Simulation summary

## Fe2Pd in #227
HSE06 hybrid DFT results
remark: doubtful
lowest optical phonon at the zone centre (negative if imaginary): 85.97 cm⁻¹

## CoAuAg2 in #160, in the unit cell of PtAuAg2
EAM (force field) results
lowest optical phonon at the zone centre (negative if imaginary): 38.60 cm⁻¹

## YVN2 in #194
PET-OMat-S (machine-learned potential) results
lowest optical phonon at the zone centre (negative if imaginary): 100.5 cm⁻¹

## CsLiZnO2 in P3m1
GGA-PBEsol results
lowest optical phonon at the zone centre (negative if imaginary): 62.40 cm⁻¹
mean electronic relative permittivity: 4.310
mean lattice thermal conductivity at 300 K: 3.612 W/(m K)
lattice thermal conductivity across the c axis at 300 K: 4.169 W/(m K)
lattice thermal conductivity along the c axis at 300 K: 2.499 W/(m K)
mean lattice thermal conductivity at 300 K with a single isotope of each element: 3.625 W/(m K)

## CsLi2RhCl6 in #148, under 6 GPa
GGA-PBEsol results
lowest optical phonon at the zone centre (negative if imaginary): 54.00 cm⁻¹

## RbZnP in P63/mmc
PET-OMat-S (machine-learned potential) results
lowest optical phonon at the zone centre (negative if imaginary): 48.96 cm⁻¹
mean lattice thermal conductivity at 300 K: 3.683 W/(m K)
lattice thermal conductivity across the c axis at 300 K: 4.710 W/(m K)
lattice thermal conductivity along the c axis at 300 K: 1.629 W/(m K)
mean lattice thermal conductivity at 300 K with a single isotope of each element: 3.829 W/(m K)

## Ge5Si3 in Cm, -2% biaxial strain in the (010) plane
GFN1-xTB (tight binding) results
lowest optical phonon at the zone centre (negative if imaginary): 55.28 cm⁻¹

## In3GaAs4 in P-4m2, +1.5% biaxial strain in the (110) plane
DFT-LDA results
lowest optical phonon at the zone centre (negative if imaginary): 47.34 cm⁻¹

## Zr2Zn2GaAl in P-6m2
GGA-PBEsol results
lowest optical phonon at the zone centre (negative if imaginary): 65.07 cm⁻¹

## Sc2RhZn in #225
optPBE-vdW results
lowest optical phonon at the zone centre (negative if imaginary): 87.98 cm⁻¹

## Mg3Pt2Au in #123
r2SCAN meta-GGA results
lowest optical phonon at the zone centre (negative if imaginary): 60.50 cm⁻¹

## KAu2P2 in #139
BEEF-vdW results
lowest optical phonon at the zone centre (negative if imaginary): 24.21 cm⁻¹

## Mg4SnS5 in #71
PET-OMAD-S (machine-learned potential) results
lowest optical phonon at the zone centre (negative if imaginary): 80.05 cm⁻¹

## BaSrZr2O6 in #44, in the unit cell of BaSrPb2O6
HSE06 hybrid DFT results
lowest optical phonon at the zone centre (negative if imaginary): -32.85 cm⁻¹

## Mo2W5 in R-3m
PET-MAD-S 1.6 (machine-learned potential) results
lowest optical phonon at the zone centre (negative if imaginary): 121.5 cm⁻¹

## ZnIn2Se4 in P-42m, -1% biaxial strain in the (001) plane
r2SCAN meta-GGA results
lowest optical phonon at the zone centre (negative if imaginary): 55.48 cm⁻¹

## ZnTl2Se4 in #121
GGA-PBEsol results
lowest optical phonon at the zone centre (negative if imaginary): 45.22 cm⁻¹

## La2O2Se in I4/mmm
r2SCAN meta-GGA results
lowest optical phonon at the zone centre (negative if imaginary): 72.10 cm⁻¹
mean lattice thermal conductivity at 300 K: 8.586 W/(m K)
lattice thermal conductivity across the c axis at 300 K: 10.63 W/(m K)
lattice thermal conductivity along the c axis at 300 K: 4.489 W/(m K)
mean lattice thermal conductivity at 300 K with a single isotope of each element: 8.761 W/(m K)

## Sc2Ag3 in I4/mmm, at 7.5 GPa
GGA-PBEsol results
lowest optical phonon at the zone centre (negative if imaginary): 104.1 cm⁻¹

## LuScIn4S8 in #12
PET-MAD-S 1.6 (machine-learned potential) results
lowest optical phonon at the zone centre (negative if imaginary): 50.02 cm⁻¹

## InAl2P2N in #119
DFT-LDA results
lowest optical phonon at the zone centre (negative if imaginary): 81.75 cm⁻¹

## W3Fe in #65
HSE06 hybrid DFT results
lowest optical phonon at the zone centre (negative if imaginary): 87.82 cm⁻¹

## MgAuCuGa in #216
HSE12s results
lowest optical phonon at the zone centre (negative if imaginary): 80.32 cm⁻¹

## CsNa2BiBr6 in R3
PET-MAD-S 1.6 (machine-learned potential) results
lowest optical phonon at the zone centre (negative if imaginary): 28.16 cm⁻¹